{"compound": "reaction Si2H6* → 2 SiH3* on Mo/Si-terminated tetragonal MoSi2(110)", "method": "rev-vdW-DF2", "remark": "this method missed its lab check; an adsorbate has partly split; it probably has a faster way to split", "ETS − EIS, with the adsorbed reactant as initial state [eV]": 0.39}